α-cristobalite SiO2(101) with 4.9 single silanols per nm², band of the O-H stretch of hydrogen-bonded OH bonded to Hf and Si (one mode per cell) at the reacting site before the step O-HfCl3* + O → O-HfOCl2* + Cl (earlier: HfCl4 binds at O-H and loses Cl as HCl), 1.6 nm² cell | r2SCAN+rVV10 (remark: not checked against measurements) | integrated IR absorption intensity per cell, polarised along the surface normal: 0.2 km/mol
bare Ru(0001), band of the Ru-C stretch of CH bonded to two C and Ru (mixed with the skeletal bend at CH bonded to two C and Ru; one mode per cell) at the reacting site before the step C5H5* → C5H4* + H* (earlier: Cp is adsorbed alone), 1.0 nm² cell | r2SCAN+rVV10 (remark: not checked against measurements) | integrated IR absorption intensity per cell, polarised along the surface normal: 0.0 km/mol
(0001) face of beta-Si3N4 carrying 6.0 NH2 sites and 6.0 NH sites per nm², band of the C-C stretch of CH3 bonded to C (mixed with the Si-N stretch of NH bonded to Hf and Si; N-C stretch of CH2 bonded to C and N; the lower in wavenumber of 2 such; one mode per cell) at the reacting site before the step N-Hf(NH2)(NEtMe)2* + NH3 → N-Hf(NH2)2(NEtMe)* + HNEtMe (earlier: Hf(NEtMe)4 binds at N-H and loses NEtMe as HNEtMe, then NH3 replaces the grafted group's NEtMe with NH2, releasing HNEtMe), cell area 1.5 nm² | r2SCAN+rVV10 (remark: not checked against measurements) | integrated IR absorption intensity per cell, polarised along the surface normal: 40 km/mol
Mo(110) with no preadsorbed species, band of the C-C stretch of CH3 bonded to C (mixed with the rock of CH3 bonded to C; symmetric N-C stretch of CH bonded to two C and N; the highest in wavenumber of 3 such; one mode per cell) at the reacting site after the step SiH3(NiPr2) → SiH3* + NiPr2*, cell area 1.1 nm² | rev-vdW-DF2 (remark: not checked against measurements; the product may have lower forms) | integrated IR absorption intensity per cell, polarised along the surface normal: 0.7 km/mol
bare monoclinic HfO2(-111), band of the Si-O stretch of O bonded to two Hf and Si (mixed with the symmetric N-C stretch of CH3 bonded to N; one mode per cell) at the reacting site after the step SiMe2(NMe2)2 → SiMe2(NMe2)* + NMe2*, 1.3 nm² cell | DFT-PBEsol (remark: not checked against measurements; the product may have lower forms; rough, from few k-points) | per-cell infrared absorption intensity summed over x and y in the surface plane: 25 km/mol
hydrogen-terminated silicon (100)-(2×1) with one hydrogen atom at each end of every dimer, band of the skeletal bend at Si bonded to C, two O and Si (mixed with the Si-Si stretch of Si bonded to C, two O and Si; the highest in wavenumber of 3 such; one mode per cell) at the reacting site after the step Si-H* + SiPh(OMe)3 → Si-SiPh(OMe)2* + MeOH, cell area 1.2 nm² | rev-vdW-DF2 (remark: not checked against measurements; the product may have lower forms) | integrated IR absorption intensity per cell, polarised along the surface normal: 45 km/mol